formula  symmetry  system  method  remark  result
B2CY  Pbam, no. 55  -  PBEsol  -  density of states within about 0.4 eV of the Fermi level 0.207 states/eV per atom
CuLa3  Pnma, no. 62  Lu_La (15-fold site), 1-in-24 replacement  PBEsol  -  density of states within about 0.4 eV of the Fermi level 1.296 states/eV per atom
SbSiV(1 0 0) slab  P4/nmm, no. 129  slab thickness = 3.5 Å  PBEsol  doubtful  density of states within about 0.2 eV of the Fermi level 0.675 states/eV per atom
MgSc2Zn  P4mm, no. 99  -  HSE06  doubtful: it includes the strain energy of another functional's geometry  formation energy -0.14 eV/atom
Al2Cs2P2S  C2/m, no. 12  -  r2SCAN  -  hole mass (harmonic mean over directions) 0.673 m_e
Ca3Ge2In4  P31m, no. 157  Al_In (12-fold site), 1-in-12 replacement  vdW-DF3-opt2  doubtful: it includes the strain energy of another functional's geometry  substitution energy 0.08 eV
Cu2MoSe4  I-42m, no. 121  isolated sheet, layer number N = 1  rVV10  -  mean electron effective mass 1.15 m_e
Cu2IrNiSc4  R-3m, no. 166  Co_Ni, 1-in-4 replacement  r2SCAN  -  density of states within about 0.4 eV of the Fermi level 0.630 states/eV per atom
BaNi2Si(1 0 0) slab  Pmmn, no. 59  slab thickness = 10.0 Å  LDA  -  density of states within about 0.2 eV of the Fermi level 0.620 states/eV per atom
C6NbTa2Ti5  Amm2, no. 38  -  HSE06  -  calculated band gap 0.00 eV
YTlGeBr6  -  (11-20) film, about 14 Å thick (on the ordered crystal's own axes), with I for the outermost Br  HISS  -  calculated smallest direct gap 4.142 eV
HfRhNiSn  F-43m  (110) surface, 9.0 Å film  r2SCAN  -  density of states within about 0.2 eV of the Fermi level 0.657 states/eV per atom